DFT results

| crystal | symmetry | functional | remark | net spin moment [μ_B/atom] |
|---|---|---|---|---|
| trigonal Y2NpS3 | P-3m1 | r2SCAN | - | 0.00 |
| Na3OI | Pm-3m | r2SCAN | - | 0.00 |
| monoclinic Co3GaSn5 | C2/m | r2SCAN | - | 0.13 |
| orthorhombic Ta2SbO6F | Imma | r2SCAN | - | 0.00 |
| orthorhombic MgGa2SnN4 | Pmn21 | r2SCAN | - | 0.00 |
| rhombohedral TiVH4 | R-3m | PBEsol | - | 0.00 |
| ScZr3N4 | C2/m | r2SCAN | - | 0.00 |
| cooperite (PtS) | - | r2SCAN | - | 0.00 |
| half-Heusler ZrNiBi | - | r2SCAN | - | 0.00 |
| tetragonal ordered CdTe0.5Se0.5 | P-4m2 | HSEsol | - | 0.00 |
| trigonal AlIr2O6 | P321 | r2SCAN | the magnetic order is undecided | 0.00 |
| double perovskite Sr2MgWO6 | I4/m | r2SCAN | - | 0.00 |
| monoclinic PbTi3O7 | P21/m | HSE06 | - | 0.00 |
| orthorhombic LaIr2Ga3 | Cmcm | r2SCAN | - | 0.00 |
| monoclinic ordered Cs0.5Li0.5Cl | C2/c | r2SCAN | - | 0.00 |
| K2HgSe2 | I4/mmm | r2SCAN | - | 0.00 |
| monoclinic Mg3Te2Se | Cc | r2SCAN+rVV10 | - | 0.00 |
| orthorhombic Rh3AuZn4 | Pmmm | r2SCAN | - | 0.00 |
| Mg2MnGa3 | Cmcm | r2SCAN | - | 0.00 |
| sulphohalite (Na6(SO4)2ClF) | - | r2SCAN | - | 0.00 |
| orthorhombic RbLiO | Pnma | HSE06 | - | 0.00 |
| ScAu8 | I4/mmm | r2SCAN | - | 0.00 |
| rock salt ThN | Fm-3m | r2SCAN | - | 0.00 |
| rhombohedral Ca2BiInO6 | R3 | r2SCAN | - | 0.00 |